Computed values

With r2SCAN, we obtain for CuAu2Zn in P4mm a resistivity–mean free path product in the basal plane of 8.720 10⁻¹⁶ Ω m² and an out-of-plane (c-axis) ρλ product of 9.876 10⁻¹⁶ Ω m².

With r2SCAN, we obtain for TiHfSb in I4mm (on the lattice of TiNbSb) a resistivity–mean free path product in the basal plane of 18.79 10⁻¹⁶ Ω m² and an out-of-plane (c-axis) ρλ product of 8.757 10⁻¹⁶ Ω m².

With vdW-DF2, we obtain for Mo2Rh in I4/mmm a resistivity–mean free path product in the basal plane of 9.028 10⁻¹⁶ Ω m² and an out-of-plane (c-axis) ρλ product of 12.69 10⁻¹⁶ Ω m².

With PBEsol, we obtain for Y2AuO2 in I4/mmm a resistivity–mean free path product in the basal plane of 15.26 10⁻¹⁶ Ω m², an out-of-plane (c-axis) ρλ product of 1374 10⁻¹⁶ Ω m², a Poisson's ratio νH in the Hill approximation of 0.327, a polycrystalline longitudinal elastic wave velocity vl of 4.274 km s⁻¹, a polycrystalline shear wave velocity of 2.166 km s⁻¹ and a θD from the mean sound velocity of 279.4 K.

With optB88-vdW, we obtain for L11 PdAg in R-3m a resistivity–mean free path product in the basal plane of 8.084 10⁻¹⁶ Ω m² and an out-of-plane (c-axis) ρλ product of 13.59 10⁻¹⁶ Ω m².

With PBEsol, we obtain for Nb3CN2 in P-62m a resistivity–mean free path product in the basal plane of 15.50 10⁻¹⁶ Ω m², an out-of-plane (c-axis) ρλ product of 14.48 10⁻¹⁶ Ω m², a Poisson's ratio νH in the Hill approximation of 0.244, a polycrystalline longitudinal elastic wave velocity vl of 8.463 km s⁻¹, a polycrystalline shear wave velocity of 4.922 km s⁻¹ and a θD from the mean sound velocity of 734.8 K.

With r2SCAN, we obtain for ZrNiP in P-6m2 a resistivity–mean free path product in the basal plane of 12.06 10⁻¹⁶ Ω m² and an out-of-plane (c-axis) ρλ product of 10.43 10⁻¹⁶ Ω m².

With r2SCAN, we obtain for NiAs-type ScTe a resistivity–mean free path product in the basal plane of 28.78 10⁻¹⁶ Ω m² and an out-of-plane (c-axis) ρλ product of 12.68 10⁻¹⁶ Ω m².

With PBEsol, we obtain for CuRh3 in I4/mmm (on the lattice of IrRh3) a resistivity–mean free path product in the basal plane of 5.283 10⁻¹⁶ Ω m² and an out-of-plane (c-axis) ρλ product of 10.74 10⁻¹⁶ Ω m².

Calculations on ZrNbRu2 in P4/mmm with r2SCAN yield a resistivity–mean free path product in the basal plane of 10.50 10⁻¹⁶ Ω m² and an out-of-plane (c-axis) ρλ product of 8.681 10⁻¹⁶ Ω m².

With r2SCAN, we obtain for MgYSn2 in P4/mmm a resistivity–mean free path product in the basal plane of 10.16 10⁻¹⁶ Ω m² and an out-of-plane (c-axis) ρλ product of 13.99 10⁻¹⁶ Ω m².

With PBEsol, we obtain for Sc2Zr2Ag in I4/mmm a resistivity–mean free path product in the basal plane of 9.841 10⁻¹⁶ Ω m², an out-of-plane (c-axis) ρλ product of 15.48 10⁻¹⁶ Ω m², a Poisson's ratio νH in the Hill approximation of 0.325, a polycrystalline longitudinal elastic wave velocity vl of 4.675 km s⁻¹, a polycrystalline shear wave velocity of 2.380 km s⁻¹ and a θD from the mean sound velocity of 286.9 K.

Calculations on V2Mo3 in R-3m with PBEsol yield a resistivity–mean free path product in the basal plane of 7.289 10⁻¹⁶ Ω m², an out-of-plane (c-axis) ρλ product of 7.694 10⁻¹⁶ Ω m², a Poisson's ratio νH in the Hill approximation of 0.330, a polycrystalline longitudinal elastic wave velocity vl of 6.439 km s⁻¹, a polycrystalline shear wave velocity of 3.242 km s⁻¹ and a θD from the mean sound velocity of 445.7 K.

Calculations on Ni3Sn in I4/mmm with r2SCAN yield a resistivity–mean free path product in the basal plane of 12.77 10⁻¹⁶ Ω m², an out-of-plane (c-axis) ρλ product of 6.084 10⁻¹⁶ Ω m² and a structural energy difference relative to the Pm-3m form of 21.59 meV/atom.

With PBEsol, we obtain for face-centered cubic Ir (uniaxial [111] strain of -2.25%) a resistivity–mean free path product in the basal plane of 3.592 10⁻¹⁶ Ω m², an out-of-plane (c-axis) ρλ product of 3.824 10⁻¹⁶ Ω m², an E_strained − E_unstrained of 15.34 meV/atom and an applied uniaxial stress (σ > 0 for tension) of -15.97 GPa.

Calculations on BaAu3B2 in P6/mmm with PBEsol yield a resistivity–mean free path product in the basal plane of 13.02 10⁻¹⁶ Ω m², an out-of-plane (c-axis) ρλ product of 10.42 10⁻¹⁶ Ω m², a Poisson's ratio νH in the Hill approximation of 0.329, a polycrystalline longitudinal elastic wave velocity vl of 4.057 km s⁻¹, a polycrystalline shear wave velocity of 2.050 km s⁻¹ and a θD from the mean sound velocity of 269.9 K.

With PBEsol, we obtain for PdAuMg in I4mm a resistivity–mean free path product in the basal plane of 11.51 10⁻¹⁶ Ω m² and an out-of-plane (c-axis) ρλ product of 9.857 10⁻¹⁶ Ω m².

With PBEsol, we obtain for IrCuAl4 in R-3m a resistivity–mean free path product in the basal plane of 10.10 10⁻¹⁶ Ω m², an out-of-plane (c-axis) ρλ product of 14.32 10⁻¹⁶ Ω m², a Poisson's ratio νH in the Hill approximation of 0.323, a polycrystalline longitudinal elastic wave velocity vl of 5.414 km s⁻¹, a polycrystalline shear wave velocity of 2.766 km s⁻¹ and a θD from the mean sound velocity of 364.2 K.

Calculations on ordered Mg0.5Zn0.5Zr in P4mm with r2SCAN yield a resistivity–mean free path product in the basal plane of 10.87 10⁻¹⁶ Ω m² and an out-of-plane (c-axis) ρλ product of 36.58 10⁻¹⁶ Ω m².

With PBEsol, we obtain for AuNiSn in P4/nmm a resistivity–mean free path product in the basal plane of 9.077 10⁻¹⁶ Ω m², an out-of-plane (c-axis) ρλ product of 9.337 10⁻¹⁶ Ω m², a Poisson's ratio νH in the Hill approximation of 0.406, a polycrystalline longitudinal elastic wave velocity vl of 3.650 km s⁻¹, a polycrystalline shear wave velocity of 1.450 km s⁻¹ and a θD from the mean sound velocity of 190.4 K.

Calculations on CaZr2Pt2 in I4/mmm with PBEsol yield a resistivity–mean free path product in the basal plane of 23.78 10⁻¹⁶ Ω m², an out-of-plane (c-axis) ρλ product of 16.08 10⁻¹⁶ Ω m², a Poisson's ratio νH in the Hill approximation of 0.357, a polycrystalline longitudinal elastic wave velocity vl of 4.282 km s⁻¹, a polycrystalline shear wave velocity of 2.019 km s⁻¹ and a θD from the mean sound velocity of 239.4 K.

Calculations on body-centered cubic Mo (under biaxial strain of +1.6% in the (111) plane) with LDA yield a resistivity–mean free path product in the basal plane of 5.780 10⁻¹⁶ Ω m², an out-of-plane (c-axis) ρλ product of 5.785 10⁻¹⁶ Ω m² and a mean in-plane stress (negative in compression) of 6.837 GPa.

Calculations on Hf2GaN in R3m (external pressure of 2.5 GPa) with r2SCAN yield a resistivity–mean free path product in the basal plane of 13.52 10⁻¹⁶ Ω m² and an out-of-plane (c-axis) ρλ product of 23.38 10⁻¹⁶ Ω m².

Calculations on PtAg in P6_3/mmc with SG4 yield a resistivity–mean free path product in the basal plane of 7.344 10⁻¹⁶ Ω m² and an out-of-plane (c-axis) ρλ product of 14.23 10⁻¹⁶ Ω m².

With r2SCAN, we obtain for TaAgPtNi in I-4m2 a resistivity–mean free path product in the basal plane of 9.229 10⁻¹⁶ Ω m² and an out-of-plane (c-axis) ρλ product of 47.48 10⁻¹⁶ Ω m².

With r2SCAN, we obtain for HfAg2 in P6/mmm (on the lattice of HfCu2) a resistivity–mean free path product in the basal plane of 13.32 10⁻¹⁶ Ω m² and an out-of-plane (c-axis) ρλ product of 7.997 10⁻¹⁶ Ω m².

Calculations on TiLi2 in P6/mmm (same cell size and shape as TiAg2) with r2SCAN yield a resistivity–mean free path product in the basal plane of 16.67 10⁻¹⁶ Ω m² and an out-of-plane (c-axis) ρλ product of 10.93 10⁻¹⁶ Ω m².

With PBEsol, we obtain for SrAgIrGe2 in I-4m2 a resistivity–mean free path product in the basal plane of 13.33 10⁻¹⁶ Ω m², an out-of-plane (c-axis) ρλ product of 14.79 10⁻¹⁶ Ω m², a Poisson's ratio νH in the Hill approximation of 0.331, a polycrystalline longitudinal elastic wave velocity vl of 3.885 km s⁻¹, a polycrystalline shear wave velocity of 1.952 km s⁻¹ and a θD from the mean sound velocity of 241.5 K.

Calculations on ZnZr2N in R3m (on the lattice of MgZr2N) with r2SCAN yield a resistivity–mean free path product in the basal plane of 13.07 10⁻¹⁶ Ω m² and an out-of-plane (c-axis) ρλ product of 18.03 10⁻¹⁶ Ω m².

Calculations on CuTiGe in I4/mmm with PBEsol yield a resistivity–mean free path product in the basal plane of 15.61 10⁻¹⁶ Ω m², an out-of-plane (c-axis) ρλ product of 21.23 10⁻¹⁶ Ω m², a Poisson's ratio νH in the Hill approximation of 0.268, a polycrystalline longitudinal elastic wave velocity vl of 6.007 km s⁻¹, a polycrystalline shear wave velocity of 3.382 km s⁻¹ and a θD from the mean sound velocity of 462.9 K.

Calculations on Ca2Pd3Ga in R-3m with PBEsol yield a resistivity–mean free path product in the basal plane of 20.85 10⁻¹⁶ Ω m², an out-of-plane (c-axis) ρλ product of 10.32 10⁻¹⁶ Ω m², a Poisson's ratio νH in the Hill approximation of 0.326, a polycrystalline longitudinal elastic wave velocity vl of 4.607 km s⁻¹, a polycrystalline shear wave velocity of 2.341 km s⁻¹ and a θD from the mean sound velocity of 296.4 K.

With PBEsol, we obtain for Zr2GeC in R-3m a resistivity–mean free path product in the basal plane of 13.00 10⁻¹⁶ Ω m² and an out-of-plane (c-axis) ρλ product of 18.95 10⁻¹⁶ Ω m².